First-principles data

tetragonal Au2BiSr2 in P4/mbm, In substitutional on Au, on 1 of 12 sublattice sites; HISS; average DOS within approximately ±0.4 eV of the Fermi level 0.414 states/eV per atom
BeHg4Te5, film with its surfaces parallel to the (010) planes, film thickness ~9 Å, plane indexed on the ordered lattice, S replacing the outermost Te atoms; WC; ionization potential (IP) 5.39 eV
SrIrZnO5 in C2/c, Cu substituting for Zn, 1 in 4; BEEF-vdW (remark: doubtful: it includes the strain energy of another functional's geometry); energy of substitution 1.71 eV
tetragonal Ag2Au2La(100) surface in I4/mmm, 10.0 Å thick film; optB88-vdW; surface energy σ 1.27 J/m2
monoclinic FLaO3Se(010) surface in P21/m, 7.4 Å thick film; SevenNet-0 (machine-learned potential) (remark: doubtful: the cells may differ in a second way, such as a distortion that only some of them made, so their differences needn't come from the stated change); surface energy σ 0.31 J/m2
LiAlS2 in R3m; PBEsol; a-axis length 3.503 angstrom; length of lattice vector c 19.40 angstrom; density 2.369 g/cm3; mean NN distance 2.395 angstrom; mean nearest-neighbour (NN) distance of aluminum for a coordination number of 6 2.427 angstrom
Sc2SiTe in R-3m, (10-10) surface, 6.8 Å film; r2SCAN+SOC; theoretical band-gap energy 0.00 eV
tetragonal AsFrNa2S4(100) surface in I-42m, 7.2 Å thick film; SCAN+rVV10; electron affinity 3.05 eV